Simulation summary

Crystal, Space group, Theory, Result
tetragonal CeFe2Si2, No. 139, r2SCAN meta-GGA, largest atomic moment 2.70 μB; magnetisation 0.84 T; size of the spin polarisation at Fermi level 49 %; lead of parallel spins over the best other order 20 meV per magnetic atom
NaBa2TcH6, Fm-3m, HSE06 hybrid DFT, calculated band gap 2.1 eV
cubic Ti3Ga, No. 223, DFT (PBE), density 5.42 g/cm³; energy above competing phases 9 meV/atom; cohesive energy 4.93 eV/atom; states at Fermi level 1.24 per eV per atom
tetragonal LaIr2B2, No. 129, r2SCAN meta-GGA, volume 16 Å³ per atom
triclinic B32O27S14, No. 1, r2SCAN+rVV10, formation energy -1.7 eV per atom
Fe2SbO6, P-421m, r2SCAN meta-GGA, volume 11 Å³ per atom
orthorhombic K3VO4, No. 31, r2SCAN meta-GGA, net magnetic moment 0.0 μB per atom
Pt2P, I4/mmm, DFT (PBE), net magnetic moment 0.0 μB per atom
monoclinic NiOsS4, No. 14, r2SCAN meta-GGA, net magnetic moment 0.0 μB per atom
PaTcP, P63/mmc, r2SCAN+rVV10, formation energy -0.8 eV per atom
LuNiSi, Pnma, DFT (PBE), volume 16 Å³ per atom
orthorhombic RbCuZrSe3, No. 63, r2SCAN meta-GGA, volume 26 Å³ per atom